DFT results

[r2SCAN meta-GGA] ScCoAl5 in P4/mmm: E_form = -0.48 eV per atom
[r2SCANh] CuGaSSe in I2_12_12_1, No. 24: E_form = -0.69 eV per atom
[r2SCAN meta-GGA] BeCd4Te5 in I-4, No. 82: E_form = -0.54 eV per atom
[r2SCAN meta-GGA] beta-Nb2C in P-31m: E_form = -0.57 eV per atom [experiment: Nb2C (phase not stated): formation enthalpy -45.4 kcal/mol (298 K)]
[r2SCAN+U] perovskite DyO3V: E_form = -3.32 eV per atom
[r2SCAN meta-GGA] Al2Li3 in R-3m, No. 166: E_form = -0.19 eV per atom
[r2SCAN meta-GGA] ordered Ba0.5Ca0.5O2 in P4/mmm, No. 123: E_form = -1.96 eV per atom
[HSE06 hybrid DFT] GeO5Sc2 in C2/c, No. 15: E_form = -2.97 eV per atom